{"formula": "MnGa2S4", "sg": "I-42m", "xc": "r2SCAN meta-GGA", "magnetic moment per atom [Bohr magnetons per atom]": 0.00}